[r²SCAN+rVV10] ScBi2K3Se6 (C2/m, monoclinic): energy above hull = 5 meV/atom, cohesive energy = 3.60 eV/atom, density = 5.11 g/cm³, formation energy with spin-orbit coupling = -1.192 eV/atom
[r2SCAN meta-GGA] CrTa2YC4 (Cmcm, orthorhombic): elastic constant (C11) = 435 GPa, elastic constant (C12) = 150 GPa, elastic constant (C13) = 117 GPa, elastic constant (C22) = 449 GPa, elastic constant (C23) = 145 GPa, elastic constant (C33) = 414 GPa
[r2SCAN meta-GGA] ZrU3Rb2O12 (R-3m, rhombohedral): field gradient Vzz (Zr) = 1.53 ×10²¹ V/m², field gradient's asymmetry (Zr) = 0.00, quadrupole coupling size (Zr) = 6.49 MHz, highest NQR line (Zr) = 1.95 MHz
[r2SCAN meta-GGA] Li2NpS3 (C2/m): hole mass (at 2° from the normal to the ab plane) = 8.2 m_e, hole mass (at 2° from a) = 13 m_e, hole mass (along b) = 18 m_e
[r2SCAN meta-GGA] URu2Zn (P4/mmm): unscreened plasma energy of free electrons = 3.66 eV, least unscreened plasma energy over polarisations = 3.13 eV, lowest plasmon = 16.43 eV, sunlight absorbed by an opaque piece = 41 %, daylight through a 10 nm film = 15 %, width of hyperbolic range = 0.00 eV
[r²SCAN+rVV10] La5RhTe4 (I4/mmm): permittivity at 633 nm (ε1) = 4.6, permittivity at 633 nm (ε2) = 4.2
[r²SCAN+U] GaMnF5 (Immm, orthorhombic): calculated band gap = 3.74 eV
[r2SCAN meta-GGA] CoTeSe2 (C2/m, monoclinic): wavelength (dip in reflectance) = 650 nm, reflectance (dip in reflectance) = 49 %